Crystal, Case, Method, Remark, Result
β-Si3N4(0001) with NH2 and NH coverages of 6.0 and 6.0 nm⁻², "etch step (*N)2SiF2 + HF(g) + iPrOH(g) → (*N)SiF3 + *NH + CH3(CH(CH3)(OH))(g) (HF breaking the Si-N back bond, with iPrOH as the proton's relay; once the site has reacted with 1 HF; the site also has a dative bond to *NH2), lateral cell size: 1.50 nm²", RPBE//r2SCAN+rVV10, not checked against measurements; other bonds change too, "reaction energy (from the separated reactants to the separated products, at the best site found) -1.34 eV"
a-In–Ga–Zn–O with cation ratio In:Ga:Zn = 1:3:6, "O atom (neighbours Ga at 1.85 Å (which has 4 O), Zn at 1.93 Å (4 O), Zn at 1.98 Å (4 O); H at 2.18 Å; 2.18 Å from the defect) at interstitial H (charge 0; as H on metal; nearest metals Zn at 1.8 Å, Zn at 1.8 Å, Ga at 2.9 Å, Ga at 2.9 Å and Zn at 3.2 Å)", LAK on r2SCAN geometries, a learned potential made the glass; the structure isn't a minimum in HSE06; this form is never the stable one in HSE06, net s spin on the atom (in its PAW sphere) 0.007 electrons; net p spin on the atom (in its PAW sphere) 0.194 electrons
a free-standing (001) film of 6 cation layers cut from anatase (I41/amd) TiO2, "2×2 cell, with 3 H2O taken up on each face per 57 Å² cell", one-shot HSE06 on r2SCAN+rVV10 orbitals and geometries, not checked against measurements; sensitive to the arrangement of H; one-shot gaps come out too wide in this compound; the k-mesh can miss a band edge, "electron affinity (from the bulk band edge, mean of both faces) 3.77 eV"
amorphous-phase InGaZnO4, "H atom (neighbours Ga at 1.67 Å (which has 4 O), Zn at 1.87 Å (3 O); nearest O at 2.54 and 2.58 Å) at an O vacancy holding one H (charge -1; as H on metal; the missing O was bonded to 1 In, 1 Ga and 2 Zn; nearest metals Ga at 1.7 Å, Zn at 2.0 Å, Zn at 2.4 Å, In at 3.1 Å and Ga at 3.2 Å)", HSE06 on r2SCAN geometries, "such values missed their lab check, which had only other elements; a learned potential made the glass; it may ionize in a larger cell; metals trap two of the electrons, and in HSE06 such forms are almost never as stable as charge +1", quadrupole coupling C_Q of ²H 0.066 MHz; field-gradient asymmetry η 0.07
fragmentation of surface-bound SiI3OCH(CH2N(CH3)2)(CH3) into SiI3 and 1-dimethylamino-2-propanolate (dmap) adsorbates on NiSi2(111) with silicon termination, dmap: 1-dimethylamino-2-propoxide, RPBE//rev-vdW-DF2, "only an estimate, as no saddle converged; the reactant is unbound in this method, so this means little", activation barrier from the adsorbed reactant 0.54 eV
MoHCl4···AlH2Cl product complex formed by gas-phase ligand exchange between MoCl5 and AlH3, 2S+1 = 2, ωB97X-V, -, Al-Cl distance (bond that the reaction forms) 2.09 Å; Al-Cl Mayer bond order (bond that the reaction forms) 1.19
NiAl(110) with 1.1 F per nm² on its terrace, "etch step *Al + *F → AlF(g) (the Al is an adatom, and takes F from the terrace), 0.92 nm² cell", rev-vdW-DF2//r2SCAN+rVV10, not checked against measurements; another form of the site takes a further ligand with no barrier, "reaction energy (to the separated products) 0.85 eV; reaction energy (to the adsorbed products, before desorption) -1.28 eV"
a shorted capacitor of polar (Pca21) Hf0.5Zr0.5O2 (001) between Mo(110) electrodes, "8 cation planes thick, ordered alloy, bcc Mo strained to fit the film, abrupt single-domain model, polarization counted from cubic fluorite, with 1/2 O added and 1/2 H added for each outermost cation at its top interface, polarized away from the top interface", LDA on r2SCAN+rVV10 geometries, not checked against measurements; includes any change in the interface's reconstruction, "energy change from the stoichiometric interface (relative to O2 and H2 at 0 K, uncorrected) -5.01 eV per OH added"
(0001) I2 stacking fault in random hcp Ru0.833Ir0.167, no solute redistribution, r²SCAN, rough, expansion normal to the fault 0.08 Å
reaction 4 Zn(C2H5)2(g) + MoCl4(g) → Mo(s) + 4 Zn(C2H5)Cl(g) + 4 C2H4(g) + 2 H2(g), -, RPBE//rev-vdW-DF2, "this method missed its lab check, putting depositions too far uphill", electronic reaction energy -0.12 eV; reaction free energy with each gas at 1 bar (200 °C) -3.81 eV; reaction free energy with each gas at 1 bar (300 °C) -4.46 eV; reaction free energy with each gas at 1 bar (400 °C) -5.11 eV
monoclinic (P21/c) ZrO2 with Ga on 6.25% of the cation sites and compensating vacancies on 1.56% of the O sites, "clamped to the polar phase's (001) plane at +1% biaxial strain, in its own lowest orientation, one quasi-random Zr30Ga2O63 cell", PBEsol, not checked against measurements, calculated band gap (counting any defect levels) 3.59 eV
tmeda adsorbed on Ni-terminated δ-Ni2Si(100) (axes b < a < c), tmeda: tetramethylethylenediamine, r2SCAN+rVV10//rev-vdW-DF2, the same calculation in rev-vdW-DF2 missed its lab check, "adsorption energy (negative if bound) -2.81 eV; formation energy (against CH4(g), NH3(g) and H2(g)) 3.67 eV"
gaseous Al(MeCp)3, -, PBE0-D3(BJ), -, shortest Al-C distance (centre to ligand) 2.030 Å; longest Al-C distance (centre to ligand) 3.352 Å; intrinsic atomic orbital charge on the central Al 1.15 e; Bader charge on the central Al 2.29 e
an isolated pair of neutral In and Lu atoms, "lowest electronic state found, relative to the separate atoms", scalar-relativistic Hartree-Fock, not checked against measurements, interaction energy (1.5 Å apart) 36.12 eV; interaction energy (1.6 Å apart) 25.34 eV; interaction energy (1.8 Å apart) 12.59 eV; interaction energy (2 Å apart) 6.066 eV; interaction energy (2.2 Å apart) 2.574 eV; interaction energy (2.4 Å apart) 0.642 eV
amorphous Ga2O3, "O atom (neighbours Ga at 1.83 Å (which has 4 O), Ga at 1.91 Å (5 O), Ga at 1.93 Å (6 O)), defect-free, quenched sample 2", HSE06 ΔSCF on r2SCAN geometries, not checked against measurements; a learned potential made the glass, core-level O 1s binding-energy shift (relative to its element's mean in the defect-free film) 0.06 eV
bare Cu(111), "reaction Hf(NO3)4 → HfN4O12* (with its ring open) at a full inhibitor layer of butanethiol (bound by BuSH → C4H9S* + ½ H2; 6.1 per nm²), 1.48 nm² cell, gas at 10 Pa", transition-state theory on rev-vdW-DF2//r2SCAN+rVV10, "not checked against measurements; a higher saddle may lie on the way; a product has no bond to the surface, and might desorb; a surface atom is drawn up, over an unknown barrier; an unconfirmed saddle; with estimated vibrations", log10 of the reverse rate constant in s⁻¹ (250 °C) -2.0